## ScNi [Pm-3m], no spin
DFT (r2SCAN) results
calculated band gap: 0.00 eV

## Nb2MoO6 [P2_1/c]
r2SCAN+rVV10 results
calculated band gap: 0.00 eV

## LiBaP [P6_3/mmc]
hybrid DFT (HSE06) results
calculated band gap: 1.69 eV

## BaCdO2 [Pnma], start: HSE06
G0W0@HSE06 with spin-orbit coupling results
calculated band gap: 2.86 eV